First-principles data

Q: What does PBE0-D3(BJ)/SMD//B3LYP-D4 give for the H$_{2}$O$_{2}$ + Si(GeH$_{3}$)$_{3}$(OSiH$_{3}$) reaction yielding H$_{2}$O + Si(GeH$_{3}$)$_{2}$(OGeH$_{3}$)(OSiH$_{3}$) in water (undissociated solutes at 1 mol L⁻¹ in pure water, no explicit solvent molecules) (remark: checked against only a few measurements)?
A: The ΔG of reaction (25 °C) is -424.1 kJ/mol.

Q: What does r2SCAN+rVV10//rev-vdW-DF2 give for the reaction CH4* → CH3* + H* on Al-terminated RuAl(100) precovered with 5.6 CH3 per nm² (1.07 nm² surface supercell) (remark: not checked against measurements; the layer rearranges into a higher form than its reference, and a lower one may exist)?
A: The ΔE$_{rxn}$ (species adsorbed separately) is 0.37 eV.

Task: estimate the HSE06 result for the Al$_{\mathrm{Si}}$-Cr$_{\mathrm{i}}$ complex in diamond cubic silicon (space group Fd$\bar{3}$m) (charge 0, spin 5/2, about C3v symmetry, nucleus: Si with 4 Si at 2.35 to 2.36 Å, 4.5 Å from the atom with the most spin, mean of 6 alike).
Answer: integrated spin magnetization in the atom's Voronoi volume 0.009 electrons, s-orbital spin population in the atom's PAW sphere 0.001 electrons and d-projected spin magnetization within the atom's PAW sphere 0.001 electrons

Task: estimate the r2SCAN on rescaled PBEsol geometries result for (0001) cleavage with Ga replacing Co atoms at the fracture plane in cobalt (space group P6$_{3}$/mmc) (4.78 Ga atoms/nm² (1 per 4 primitive surface cells), charge-neutral supercell, cleaved between atomic layers 1.98 Å apart) (remark: not checked against measurements).
Answer: energy per unit cross-sectional area to cleave into two relaxed surfaces 3.65 J m-2